Lu2BiO2 in I4/mmm, (102) surface plane / r2SCAN meta-GGA / work function φ: 3.6 eV
ZrCd8Zn7Si16P32 in I-4 / r2SCAN meta-GGA / cell volume per atom: 20 Å^3/atom